{"compound": "Si_ad on Y-terminated YSi(010) (CrB prototype)", "system": "unreconstructed surface, lowest-energy termination", "method": "r2SCAN meta-GGA", "remark": "this method missed its lab check on pure metals' adatoms; this ideal face wouldn't be stable in equilibrium", "energy barrier to migration parallel to [001] [eV]": 1.50, "migration barrier across [001] [eV]": 2.59}
{"compound": "InGaZnO4", "space_group": "P2/m", "system": "Si on Ga's site next to Zn on Ga's site, with its cations ordered, in its lowest form at each charge", "method": "HSE06 hybrid DFT", "remark": "the supercell may bias an open shell's anisotropy; not checked against measurements", "dΔE_f/dε for (001) in-plane biaxial strain (positive in tension), q = +1, εF = 0 at the VBM [meV/%]": 116, "slope of defect formation energy vs. tensile strain, uniaxial stress along [100], charge +1, Fermi level at the valence band edge [meV/%]": 43}
{"compound": "a-InGaZnO (In:Ga:Zn = 5:1:6)", "system": "O atom (bonded to 1 Ga and 2 Zn at 1.83 to 1.98 Å), melt-quench model no. 1, without defects", "method": "r²SCAN with semicore states", "remark": "such values missed their lab check; a learned potential made the glass", "¹⁷O quadrupole coupling constant (C_Q) [MHz]": -4.15}
{"compound": "Σ3 (111)[1-10] symmetric tilt grain boundary in bcc W", "system": "mode I loading normal to the GB, 0 K, lateral lattice clamped, bicrystal with 30 sites, narrowest span 4.5 Å, interboundary distance 14 Å, 520 eV cutoff", "method": "r2SCAN meta-GGA", "remark": "not checked against measurements; usually a few % past an instability", "ideal strength in tension, taken as the highest normal stress [GPa]": 46.6}